At the DFT-PBEsol level, a Zn atom occupying a Ga lattice site (Zn(Ga)) in Y-Ir-Ga compound Y₅Ir₂Ga (No. 69) (1 out of 4) shows a N(E) within ~0.4 eV of EF of 0.913 states/eV per atom.

At the DFT-r2SCAN level, Mg₂Rh₃Ge₂ (magnesium rhodium germanide) (No. 166) shows a cell parameter a of 4.261 Å and a unit-cell edge length c of 20.96 Å.

At the DFT-PBEsol level, the (010) face of In-Ga-Bi compound In₆Ga₂Bi (No. 12) (7.0 Å thick) shows a calculated band gap Eg of 0.00 eV.

According to DFT-HSE06, the (110) face of Ni-Fe compound Ni₃Fe (No. 123) (5.2 Å thick) has a work function φ of 4.56 eV.

At the r2SCAN-L level, Ag₂ZnSnS₄ (silver zinc tin sulfide) (No. 26) shows a CBM effective mass of 0.14 m0.

According to MS2, Bi substituting for W in hP12-WB2 (P63/mmc) (25% Bi) has a N(E) within ~0.4 eV of EF of 0.238 states/eV per atom.

According to DFT-r2SCAN, the (10-11) surface of V4Cr (R-3m) (13.8 Å film) has a surface energy of 3.06 J/m^2.

According to MACE-MPA-0 (machine-learned potential), Zr₃C₂N (No. 164) has a bulk modulus B0 of 264 GPa.

At the rev-vdW-DF2 level, the (110) surface of GeSiC (I41md) (7.1 Å film) shows an EA of 4.81 eV.

At the MACE-MPA-0 (machine-learned potential) level, As₉Se₂S₄ (No. 2) (remark: doubtful: it includes the strain energy of another functional's geometry) shows an excess enthalpy over a mechanical mixture of R3̄m As₃Se₂ and R3̄m As₃S₂ of -3.862 meV per atom.

At the DFT-HSE06 level, the (101) face of Hf-Mo-Pd compound Hf₄MoPd (No. 123) (9.4 Å thick) (remark: doubtful: it includes the strain energy of another functional's geometry) shows a surface energy of 2.14 J/m^2.

At the DFT-r2SCAN level, a neutral vacant Ge site (Va(Ge)) in CrGeO₄ (No. 109) (36-site supercell) shows a N(E) within ~0.4 eV of EF of 0.160 states/eV per atom, a spin polarization near EF of 94.98 %, a total magnetic moment per cell of 8 μ_B and a maximum atom-resolved spin moment of 1.953 μ_B.

According to HSEsol, MgZn₃SSe₃ (112̄0) (No. 156) (6.0 Å thick) has a calculated band gap Eg of 3.42 eV.

According to r2SCAN+SOC, a Hf atom occupying a Sc lattice site (Hf(Sc)) in Sc-Pd-Ni-Ga compound ScPdNiGa (No. 216) (1 out of 8) has a N(E) within ~0.4 eV of EF of 0.559 states/eV per atom.

At the r2SCAN+D3(BJ) level, a Sc atom occupying a W lattice site (Sc(W)) in triclinic CuWO₄ (1 out of 4) (remark: not the ground state) shows a total magnetic moment per cell of 3 μ_B and a maximum atom-resolved spin moment of 1.003 μ_B.

At the DFT-r2SCAN level, a neutral vacant Zn site (Va(Zn)) (site 1 of 2) in Ta-Pd-Zn compound TaPd₅Zn₄ (No. 123) (40-site supercell) shows a N(E) within ~0.4 eV of EF of 0.331 states/eV per atom.